Computed values

LuGaB2O6 in R-3, +3% biaxial strain in the (0001) plane, other dimensions held; DFT-HSE06; calculated minimum direct energy gap 6.380 eV
TlCuBrI in P3m1; GW (G₀W₀@HSE06); calculated minimum direct energy gap 2.720 eV
I₇Nb₃Te in P3m1, trigonal, -0.8% uniaxial strain along [11-20]; r²SCANh; calculated minimum direct energy gap 1.165 eV
ordered Mg₀.₅Hg₀.₂₅Zn₀.₂₅Se in R3m, rhombohedral, on the lattice of Mg2HgZnS4; DFT-HSE06; calculated minimum direct energy gap 1.938 eV
BrClPb in Cmmm, orthorhombic, on the lattice of CaBrCl; GLLB-SC; calculated minimum direct energy gap 3.930 eV
Br₂Xe in I4/mmm, tetragonal; r²SCAN+D4; calculated minimum direct energy gap 2.348 eV
BaBiHgNa in F4̄3m, cubic; DFT-HSE06; calculated minimum direct energy gap 1.087 eV
Zr3Br2Cl4 in P3m1; rev-vdW-DF2; calculated minimum direct energy gap 1.298 eV